DFT results

DFT (r2SCAN) predicts that In at the Si position (InSi) in C3SiW4 in P63/mmc (doped with 16.7% indium) has a density of states within about 0.4 eV of the Fermi level of 0.480 states/eV per atom. DFT-LDA predicts that the (100) surface of CeCu2Si2 in I4/mmm (6.0 Å film) has a density of states within about 0.2 eV of the Fermi level of 2.762 states/eV per atom. hybrid DFT (HSE06) predicts that a sheet of ordered GeS0.375Se0.375Te0.25 in Cm (1 ML) (remark: doubtful) has an ionization energy of 4.90 eV. r2SCAN+D3(BJ) gives Br at the I position (BrI) (3-fold site) in Bi6I12PbPt in R-3 (1 of 24 replaced) a substitution energy of -0.27 eV. N12 gives ordered Mg1.5Cd0.5Pt3Si in R3m (remark: doubtful: it includes the strain energy of another functional's geometry) an energy of mixing from Mg2Pt3Si and Cd2Pt3Si in the R-3m structure of -4.663 meV/atom. MACE-MPA-0 (machine-learned potential) predicts that AuMgY2 in P4/mmm (remark: without LO-TO splitting) has a highest zone-center phonon of 204 cm⁻¹. hybrid DFT (HSE06) gives BaIrO6Sc in P312 a density of states within about 0.4 eV of the Fermi level of 0.251 states/eV per atom, a spin polarisation near the Fermi level of 99.98 % and a largest spin moment on one atom of 0.991 μB. r2SCAN+rVV10 predicts that a neutral O interstitial in MnWO4 in Cmcm (36-atom cell) (remark: not the ground state; doubtful) has a calculated widest gap near the Fermi level of 0.783 eV. HSE06+D3 gives a sheet of W2S3Te in P2/m (1 layer) (remark: doubtful) an ionization energy of 5.21 eV. DFT (r2SCAN) predicts that Ru4Pd2Ni2Si5Ge3 in Cm has a formation energy of -0.45 eV per atom. r2SCAN+rVV10 gives a neutral W vacancy (VW) in NbS4W in P-6m2 (24-atom simulation cell, with respect to the elemental phases) (remark: doubtful: it includes the strain energy of another functional's geometry) a formation energy of 6.35 eV. DFT (r2SCAN) predicts that BaCuSn in P4/nmm has a density of states within about 0.2 eV of the Fermi level of 0.575 states/eV per atom.